Calculated properties

We ran optB88-vdW//r²SCAN+rVV10 on the reaction Ru(tmm)(CO)3 → Ru(tmm)(CO)2* + CO* (Ru(tmm)(CO)3 = tricarbonyl(trimethylenemethane)ruthenium) at a full inhibitor layer of aniline (bound by aniline → C6H6N* + ½ H2; 5.4 per nm²) on bare Cu(111) (1.48 nm² cell) (remark: not checked against measurements; a higher saddle may lie on the way; a surface atom is drawn up, over an unknown barrier; an unconfirmed saddle) and found that its apparent activation energy relative to the separated reactants is 1.57 eV, its E_a from the adsorbed state is 2.04 eV and its increase in TS energy caused by the inhibitor, relative to the uninhibited surface, each at its best site is 1.61 eV.

We ran rev-vdW-DF2//r²SCAN+rVV10 on the reaction [C4H8O]* + Mo(CO)6 → [C4H8O]Mo(CO)5* + CO at a full inhibitor layer of butanal (bound by butanal → C4H8O*; 0.9 per nm²) on amorphous Si3N4, surface groups: 4.3 NH2/nm² + 4.3 NH/nm² (1.16 nm² supercell) (remark: not checked against measurements; a higher saddle may lie on the way; from a constrained structure, not a true saddle; its edge-sharing tetrahedra may be unusually reactive; one patch of a glass that a learned potential made; the slab has a lower form) and found that its apparent activation energy relative to the separated reactants is 1.98 eV and its E_a from the adsorbed state is 2.44 eV.